According to HSE06 on r2SCAN geometries, a Ga atom (bonded to 4 O at 1.78 to 1.87 Å) in amorphous mixed oxide of indium, gallium and zinc in the atomic proportions 1:2:1 (defect-free, melt-quenched sample 6) (remark: such values missed their lab check; a learned potential made the glass) has a nuclear quadrupole coupling constant C_Q of ⁷¹Ga of 32.7 MHz.
According to HSE06 on r2SCAN geometries, a Ga atom (bonded to 4 O at 1.87 to 1.91 Å) in amorphous In-Ga-O with In:Ga = 1:2 (defect-free, melt-quenched sample 5) (remark: such values missed their lab check; a learned potential made the glass) has a nuclear quadrupole coupling constant C_Q of ⁷¹Ga of 12.5 MHz.
According to HSE06 on r2SCAN geometries, a Ga atom (neighbours O at 1.81, 1.83, 1.89 and 1.92 Å; nearest metal Ga at 2.72 Å; 3.09 Å from the defect) at interstitial H (charge +1; as a hydroxyl; nearest metals Zn at 2.3 Å, Ga at 2.4 Å, Zn at 2.8 Å, Ga at 3.0 Å and Ga at 3.1 Å) in amorphous Ga-Zn-O with Ga:Zn = 2:1 (remark: such values missed their lab check; a learned potential made the glass) has a nuclear quadrupole coupling constant C_Q of ⁷¹Ga of -25.2 MHz and an asymmetry parameter of the nuclear quadrupole interaction of 0.65.
According to LAK on r2SCAN geometries, a Ga atom (bonded to 4 O; 3.39 Å from the defect) at an O vacancy (charge 0; the missing O was bonded to 3 Ga; nearest metals Ga at 1.4 Å, Ga at 1.8 Å, Ga at 2.2 Å, Ga at 3.4 Å and Ga at 3.4 Å) in amorphous In-Ga-O with In:Ga = 1:5 (remark: such values missed their lab check; a learned potential made the glass) has a nuclear quadrupole coupling constant C_Q of ⁷¹Ga of 17.4 MHz.